Within PBEsol+DMFT, SrMnSb$_2$ (space group P4/nmm) ((001) in-plane biaxial strain of +0.75%) is found to have a calculated band gap of 0.0 eV.
Within PBEsol, PrTiGe (space group P4/nmm) ((100) in-plane biaxial strain of +0.8%) is found to have a largest spin moment on one atom of 2.063 μB, an energy relative to the unstrained cell of -6.525 meV/atom and a mean in-plane stress, positive in tension of 0.918 GPa.
Within PBEsol, Ba$_2$Au$_4$Zn$_3$Ga (space group P-4m2) ((001) in-plane biaxial strain of +4.5%) (remark: doubtful) is found to have an energy relative to the unstrained cell of 12.16 meV/atom.
Mn$_2$Fe$_3$Pt$_5$ (space group P4/mmm) was studied in MACE-MPA-0 (machine-learned potential) (remark: not the ground state), where its bulk modulus equals 199 GPa.